Simulation summary

tetragonal AlNi$_{8}$ (space group I4/mmm) by DFT-PBEsol → K$_{0}$ 219 GPa
CaYSn2 (space group P4/mmm) by PBEsol+D3(BJ) → K$_{0}$ 58 GPa